Computed values

We ran DFT (PBEsol) on a (010)-oriented WGeSi surface [Cm] (4.6 Å film) and found that its nearest-neighbor distance averaged over all atoms is 2.532 Å, its vertical distance between the film's topmost and bottommost nuclei is 3.597 Å and its minimum atomic pair distance r_min is 2.495 Å. When a (10-10)-oriented Lu surface [P63/mmc] (9.1 Å film) is calculated with DFT (PBE), the nearest-neighbor distance averaged over all atoms is 3.335 Å, the vertical distance between the film's topmost and bottommost nuclei is 6.901 Å and the minimum atomic pair distance r_min is 3.305 Å.